formula	system	functional	remark	quadrupole coupling C_Q of ¹⁷O [MHz]
a-In–Ga–Zn–O with cation ratio In:Ga:Zn = 3:1:2	O atom (bonded to 2 In and 1 Zn; 3.04 Å from the defect) at an O vacancy (charge +2; the missing O was bonded to 2 In, 1 Ga and 1 Zn; nearest metals In at 1.9 Å, Ga at 2.0 Å, In at 2.6 Å, In at 2.9 Å and Zn at 3.2 Å)	LAK on r²SCAN geometries	such values missed their lab check; a learned potential made the glass; includes a lasting rearrangement of the glass	3.98
amorphous ternary oxide containing gallium and zinc in a mole ratio of 5 to 1	O atom (bonded to 3 Ga at 1.90 to 1.91 Å), undefected host, quenched structure no. 3	LAK on r²SCAN geometries	such values missed their lab check; a learned potential made the glass	4.99
amorphous ternary oxide containing indium and gallium in a mole ratio of 2 to 1	O atom (bonded to 4 In at 2.10 to 2.38 Å), undefected host, quenched structure no. 7	LAK on r²SCAN geometries	such values missed their lab check; a learned potential made the glass	-2.71
a-Ga2O3	O atom (bonded to 3 Ga at 1.86 to 2.09 Å), undefected host, quenched structure no. 5	LAK on r²SCAN geometries	such values missed their lab check; a learned potential made the glass; the sign means little, as η is near 1	-4.18